orthorhombic perovskite sodium nickel fluoride; HSE; calculated band gap: 6.28 eV
CoSbF6 (space group P4/mmm); r2SCAN+U+rVV10; largest atomic moment: 2.89 μB; magnetisation: 0.00 T; size of the spin polarisation at Fermi level: 0.00 %; lead of parallel spins over the best other order: -32 meV per magnetic atom